Calculated properties

With PBE0-D3(BJ)//ωB97X-D3(BJ), we obtain for the gas-phase dissociative electron attachment e⁻ + Au(CNMe) → Au⁻ + CNMe (CNMe: methyl isocyanide) (remark: not checked against measurements) an E$_{th}$ (thermochemical, 0 K) of -1.00 eV.

With B2GP-PLYP-D3(BJ)//ωB97X-D3(BJ), we obtain for the gas-phase dissociative electron attachment e⁻ + SeMeCl → SeMe + Cl⁻ (remark: not checked against measurements) an E$_{th}$ (thermochemical, 0 K) of -0.97 eV.

Calculations on gas-phase negative ion formation via e⁻ + CrO$_2$F$_2$ → CrO$_2$F + F⁻ with B2GP-PLYP-D3(BJ)//ωB97X-D3(BJ) (remark: not checked against measurements; the double hybrid and the other functionals disagree; spin-contaminated) yield an E$_{th}$ (thermochemical, 0 K) of 4.00 eV.

Calculations on gas-phase negative ion formation via e⁻ + InCl(OH$_2$) → In(OH$_2$) + Cl⁻ with ωB97M-V//ωB97X-D3(BJ) (remark: not checked against measurements) yield an E$_{th}$ (thermochemical, 0 K) of 1.05 eV.